HSE predicts that MgCd2ZnTe4 (space group I-42m) has a theoretical band gap of 2.0 eV.